compound, system, method, remark, result
interstitial H in amorphous In-Zn oxide (In:Zn = 1:3), 153-atom sample no. 1, HISS + transition-state theory with r2SCAN prefactors, "a learned potential made the glass; the activation energy is too high, to judge by measurements", "log10 D (cm²/s) at 100 °C, q = +1 -17.1; log10 D (cm²/s) at 200 °C, q = +1 -13.7; log10 D (cm²/s) at 300 °C, q = +1 -11.6; log10 D (cm²/s) at 400 °C, q = +1 -10.1"
interstitial hydrogen in amorphous InGaZnO₄ quenched at 270 K/ps, 168-atom model no. 5, DD-PBE0 + transition-state theory with r2SCAN prefactors, "a learned potential made the glass; the activation energy is too high, to judge by measurements; the highest saddle's energy is only estimated", "log10 of the defect diffusion coefficient in cm²/s at 100 °C, with the Fermi level at the CBM and trapping at charge -1 -26.0; log10 of the defect diffusion coefficient in cm²/s at 200 °C, with the Fermi level at the CBM and trapping at charge -1 -20.5; log10 of the defect diffusion coefficient in cm²/s at 300 °C, with the Fermi level at the CBM and trapping at charge -1 -16.9; log10 of the defect diffusion coefficient in cm²/s at 400 °C, with the Fermi level at the CBM and trapping at charge -1 -14.3"
an O vacancy in amorphous In-Ga oxide (In:Ga = 2:1), 180-atom sample no. 6, HSE06 (relaxed in HSE06) + transition-state theory with r2SCAN prefactors, a learned potential made the glass; not checked against measurements; corrected for the glass's own relaxation, "log10 D (cm²/s) at 100 °C, q = +2 -22.6; log10 D (cm²/s) at 200 °C, q = +2 -18.1; log10 D (cm²/s) at 300 °C, q = +2 -15.1; log10 D (cm²/s) at 400 °C, q = +2 -13.1"
O-vacancy defect in a-In-Ga-Zn-O of metal composition In:Ga:Zn = 2:1:3 (atomic), 162-atom model no. 4, HSE06 (relaxed in HSE06) + transition-state theory with r2SCAN prefactors, a learned potential made the glass; not checked against measurements; corrected for the glass's own relaxation, "log10 D (cm²/s) at 100 °C, q = +2 -22.3; log10 D (cm²/s) at 200 °C, q = +2 -17.7; log10 D (cm²/s) at 300 °C, q = +2 -14.8; log10 D (cm²/s) at 400 °C, q = +2 -12.7"
interstitial H in amorphous In-Ga-Zn oxide (In:Ga:Zn = 5:1:6), 162-atom sample no. 6, DD-PBE0 + transition-state theory with r2SCAN prefactors, "a learned potential made the glass; the activation energy is too high, to judge by measurements", "log10 D (cm²/s) at 100 °C, q = +1 -15.8; log10 D (cm²/s) at 200 °C, q = +1 -12.7; log10 D (cm²/s) at 300 °C, q = +1 -10.7; log10 D (cm²/s) at 400 °C, q = +1 -9.3"
O-vacancy defect in a-In-Ga-Zn-O of metal composition In:Ga:Zn = 4:2:3 (atomic), 168-atom model no. 2, HISS + transition-state theory with r2SCAN prefactors, a learned potential made the glass; not checked against measurements, "log10 of the defect diffusion coefficient in cm²/s at 100 °C, with the Fermi level at the CBM and trapping at charge 0 -24.1; log10 of the defect diffusion coefficient in cm²/s at 200 °C, with the Fermi level at the CBM and trapping at charge 0 -19.2; log10 of the defect diffusion coefficient in cm²/s at 300 °C, with the Fermi level at the CBM and trapping at charge 0 -16.0; log10 of the defect diffusion coefficient in cm²/s at 400 °C, with the Fermi level at the CBM and trapping at charge 0 -13.7"
interstitial H in amorphous In-Ga oxide (In:Ga = 1:2), 180-atom sample no. 2, DD-PBE0 + transition-state theory with r2SCAN prefactors, "a learned potential made the glass; the activation energy is too high, to judge by measurements", "log10 D (cm²/s) at 100 °C, q = +1 -18.6; log10 D (cm²/s) at 200 °C, q = +1 -14.9; log10 D (cm²/s) at 300 °C, q = +1 -12.5; log10 D (cm²/s) at 400 °C, q = +1 -10.8"
an O vacancy in amorphous In-Ga oxide (In:Ga = 1:1), 180-atom sample no. 8, HISS + transition-state theory with r2SCAN prefactors, a learned potential made the glass; not checked against measurements, "log10 of the defect diffusion coefficient in cm²/s at 100 °C, with the Fermi level at the CBM and trapping at charge 0 -26.2; log10 of the defect diffusion coefficient in cm²/s at 200 °C, with the Fermi level at the CBM and trapping at charge 0 -21.1; log10 of the defect diffusion coefficient in cm²/s at 300 °C, with the Fermi level at the CBM and trapping at charge 0 -17.8; log10 of the defect diffusion coefficient in cm²/s at 400 °C, with the Fermi level at the CBM and trapping at charge 0 -15.3"
"oxygen vacancy in amorphous mixed In–Ga oxide, metal ratio In:Ga = 1:5", 180-atom model no. 5, r2SCAN + transition-state theory, a learned potential made the glass; not checked against measurements, "log10 D (cm²/s) at 100 °C, q = +2 -20.0; log10 D (cm²/s) at 200 °C, q = +2 -16.1; log10 D (cm²/s) at 300 °C, q = +2 -13.5; log10 D (cm²/s) at 400 °C, q = +2 -11.7"
O-vacancy defect in a-In-Ga-Zn-O of metal composition In:Ga:Zn = 3:1:1 (atomic), 168-atom model no. 4, HISS + transition-state theory with r2SCAN prefactors, a learned potential made the glass; not checked against measurements; the highest saddle's energy is only estimated, "log10 D (cm²/s) at 100 °C, q = +2 -17.3; log10 D (cm²/s) at 200 °C, q = +2 -13.9; log10 D (cm²/s) at 300 °C, q = +2 -11.8; log10 D (cm²/s) at 400 °C, q = +2 -10.2"
interstitial H in a non-crystalline In-Ga-Zn mixed oxide (In:Ga:Zn = 4:1:1 by moles of metal), 174-atom model no. 1, r2SCAN + transition-state theory, "a learned potential made the glass; the activation energy is too high, to judge by measurements", "log10 D (cm²/s) at 100 °C, q = +1 -20.8; log10 D (cm²/s) at 200 °C, q = +1 -16.7; log10 D (cm²/s) at 300 °C, q = +1 -14.0; log10 D (cm²/s) at 400 °C, q = +1 -12.2"
interstitial H in a non-crystalline In-Ga-Zn mixed oxide (In:Ga:Zn = 1:3:6 by moles of metal), sample average, HSE06 + transition-state theory with r2SCAN prefactors, "a learned potential made the glass; the activation energy is too high, to judge by measurements", "log10 D (cm²/s) at 100 °C, q = +1 -16.7; log10 D (cm²/s) at 200 °C, q = +1 -13.4; log10 D (cm²/s) at 300 °C, q = +1 -11.3; log10 D (cm²/s) at 400 °C, q = +1 -9.9"